DFT results

Task: estimate the PBE result for neutral Te on the Mg site (TeMg) in CdMgTe2 (R3m) (28-atom cell, from the pure elements).
Answer: formation energy 3.0 eV

Task: estimate the MACE-MPA-0 (machine-learned potential) result for a neutral Hf vacancy (VHf) in Hf2Se6Zr (R-3) (36-atom cell, from the pure elements) (remark: doubtful: it includes the strain energy of another functional's geometry).
Answer: formation energy 6.8 eV

Task: estimate the PBE result for neutral Hg on the Zn site (HgZn) in Hg2S2SeZn (P3m1) (24-atom cell, from the pure elements).
Answer: formation energy 1.0 eV

Q: What does PBEsol give for neutral Nb on the Al site (NbAl) (next to 8 Al, 3 Nb and 1 Ta) in Al6NbTa (C2/m) (24-atom cell, from the pure elements)?
A: The formation energy is 1.8 eV.

Q: What does SevenNet-0+D3(BJ) (machine-learned potential) give for a neutral H interstitial (H_i) in barium zirconate (I4/mcm) (30-atom cell, from the pure elements) (remark: doubtful)?
A: The formation energy is 1.0 eV.

Task: estimate the PET-OMAD-S (machine-learned potential) result for neutral Sc on the In site (ScIn) in Cu2InO4Sc (P-3m1) (under -1% of biaxial strain in the (0001) plane, 32-atom cell, from the pure elements).
Answer: formation energy -4.8 eV

Q: What does SevenNet-0 (machine-learned potential) give for neutral Co on the Hf site (CoHf) in CoHfNiSi2 (C2/m) (30-atom cell, from the pure elements)?
A: The formation energy is 3.2 eV.

Q: What does PBE give for neutral B on the As site (BAs) in boron subarsenide (B6As) (28-atom cell, As-rich)?
A: The formation energy is 3.9 eV.

Q: What does PBE give for a neutral Cd vacancy (VCd) in Cd3S2Se3TeZn3 (P31m) (36-atom cell, from the pure elements)?
A: The formation energy is 3.0 eV.

Task: estimate the PBEsol result for a neutral Ta vacancy in NaGeTaO5 (C2/c) (32-atom cell, from the pure elements).
Answer: formation energy 18.9 eV

Q: What does r²SCAN give for a neutral Al vacancy (VAl) in Ag2AlLi (Fm-3m) (32-atom cell, from the pure elements)?
A: The formation energy is 1.4 eV.

Task: estimate the PBE result for a neutral Cu-on-S antisite (next to 2 Cu and 4 Ga) in CuGaS2 (P4/mmm) (32-atom cell, from the pure elements) (remark: doubtful: it includes the strain energy of another functional's geometry).
Answer: formation energy 2.1 eV

Q: What does PET-OMat-S (machine-learned potential) give for a neutral Ti vacancy (VTi) (site 1 of 3) in CHfN3Ti3 (R3m) (under +4.5% of biaxial strain in the (0001) plane, 32-atom cell, from the pure elements)?
A: The formation energy is 3.1 eV.

Q: What does LDA give for a neutral O vacancy (Vac_O) (site 1 of 4) in O8Ti2VW (Cmm2) (24-atom cell, from the pure elements) (remark: doubtful: it includes the strain energy of another functional's geometry)?
A: The formation energy is 5.6 eV.

Task: estimate the PBEsol result for a neutral Ga vacancy (VGa) in GaZn2Zr (P4/mmm) (32-atom cell, from the pure elements) (remark: doubtful).
Answer: formation energy 2.7 eV

Task: estimate the PBEsol result for a neutral Ta-on-Mg antisite in MgTaNbO6 (P-421m) (36-atom cell, from the pure elements) (remark: doubtful).
Answer: formation energy 1.9 eV

Task: estimate the LDA result for a neutral Se vacancy (VSe) in MoS2Se2W (P-6m2) (24-atom cell, from the pure elements) (remark: doubtful: it includes the strain energy of another functional's geometry).
Answer: formation energy 2.9 eV

Task: estimate the SevenNet-0 (machine-learned potential) result for a neutral O vacancy (VO) (next to 1 Ge and 2 Sn) in GeO4Sn (P2/c) (24-atom cell, from the pure elements).
Answer: formation energy 4.3 eV

Task: estimate the PET-MAD-S 1.6 (machine-learned potential) result for a neutral C vacancy in Ti2CN (Pmmn) (32-atom cell, from the pure elements).
Answer: formation energy 1.2 eV

Q: What does PBE give for the neutral As self-interstitial (As_i) in AsGa2P (P3m1) (36-atom cell, from the pure elements) (remark: doubtful: it includes the strain energy of another functional's geometry)?
A: The formation energy is 3.8 eV.

Q: What does PBE give for a neutral Co vacancy (VCo) in CoLuMnSi2 (I-4m2) (25-atom cell, from the pure elements)?
A: The formation energy is 2.3 eV.

Q: What does PBE give for a neutral Cs vacancy (VCs) in Cs2HgO2 (I4/mmm) (under -2% of biaxial strain in the (001) plane, 25-atom cell, from the pure elements)?
A: The formation energy is 2.9 eV.

Q: What does LDA give for a neutral O vacancy (VO) (6-fold site) in Al2LaO6Y (R32) (40-atom cell, from the pure elements) (remark: doubtful: it includes the strain energy of another functional's geometry)?
A: The formation energy is 6.9 eV.

Task: estimate the LDA result for a neutral Se vacancy (site 1 of 2) in Pb5Se4Te (C2/m) (30-atom cell, from the pure elements).
Answer: formation energy 2.2 eV

Task: estimate the PBE+D3(BJ) result for neutral Se on the Bi site (SeBi) (site 3 of 3) in nevskite (bismuth monoselenide) (36-atom cell, Bi-rich) (remark: doubtful).
Answer: formation energy 2.4 eV

Task: estimate the SevenNet-0 (machine-learned potential) result for neutral Ni on the Si site (NiSi) (next to 1 Co and 3 Ni) in CoNi2Si6 (P-3m1) (36-atom cell, from the pure elements).
Answer: formation energy -0.6 eV

Q: What does SevenNet-l3i5+D3(BJ) (machine-learned potential) give for a neutral Te vacancy (VTe) in Bi2SeTe2 (R-3m) (35-atom cell, from the pure elements)?
A: The formation energy is 1.5 eV.

Task: estimate the PBEsol result for a neutral O interstitial in rock-salt TiN (Fm-3m) (32-atom cell, Ti-rich).
Answer: formation energy 2.4 eV

Task: estimate the PBE result for neutral Hf on the Ba site (HfBa) (site 1 of 2) in Ba3Hf2O9Sn (P-3m1) (30-atom cell, from the pure elements) (remark: doubtful).
Answer: formation energy 1.7 eV

Q: What does MACE-MPA-0 (machine-learned potential) give for a neutral Si vacancy (Vac_Si) in GeSiV6 (Pm-3) (32-atom cell, from the pure elements)?
A: The formation energy is 4.6 eV.

Q: What does PBE give for a neutral Si-on-Mn antisite in CaMnSi (P4/nmm) (24-atom cell, from the pure elements)?
A: The formation energy is 0.4 eV.

Q: What does PBEsol give for the neutral Pt self-interstitial (Pt_i) in In7Pt3 (Im-3m) (40-atom cell, In-rich)?
A: The formation energy is 2.3 eV.